DFT (PBEsol) run on PtPdSi4 (space group R-3m), (11-20) surface, 6.1 Å film finished: work function = 5.05 eV
OFR2 run on Zr5Te6 (space group P-3m1), Br-on-Te substitution (Br(Te)) (site 3 of 3), 1 in 18 finished: density of states within about 0.4 eV of the Fermi level = 0.603 states/eV per atom
optPBE-vdW run on Y4N2STe2 (space group C2/m), neutral interstitial H (H(i)), 27-atom cell (remark: doubtful) finished: net spin moment of the cell = 0.193 μB, largest spin moment on one atom = 0.022 μB
PBEsol+U+SOC run on CsFeCl4 (space group Pnma) finished: calculated widest gap near the Fermi level = 2.334 eV, calculated gap between filled and empty levels = 2.334 eV
TM run on stannite-type Cu2ZnGeSe4, Ir-on-Ge substitution (Ir(Ge)), 1 in 4 (remark: doubtful: it includes the strain energy of another functional's geometry) finished: substitution energy = 2.08 eV
DFT (PBEsol) run on Tl2ReCl6(111) surface (space group Fm-3m), 22.5 Å film (remark: not the ground state) finished: largest spin moment on one atom = 1.872 μB
HSE06 hybrid DFT run on Au5Zn4Ge(110) surface (space group P4/mmm), 9.1 Å film finished: calculated band gap = 0.00 eV
WC+SOC run on NiAs-type IrSn, Bi dopant on an Ir site, 16.7% Bi substitution finished: density of states within about 0.4 eV of the Fermi level = 0.539 states/eV per atom
PBEsol+DMFT run on Nb2Mn3Al (space group P63/mmc), Hf-on-Nb substitution (Hf(Nb)), 1 in 12 finished: largest lasting moment of a d shell in the paramagnet = 0.889 μB, largest instantaneous moment of a d shell = 2.174 μB
rev-vdW-DF2 run on ThNI (space group P4/nmm) (remark: doubtful) finished: hole mass (harmonic mean over directions) = 0.544 m_e
r2SCAN+rVV10+SOC run on Hf2Ti2N3 (space group C2/m) finished: volume = 11.9 Å³/atom
HSE03 run on PdTl2Cl6 (space group Fm-3m) finished: calculated smallest direct gap = 2.076 eV, hole mass (harmonic mean over directions) = 1.543 m_e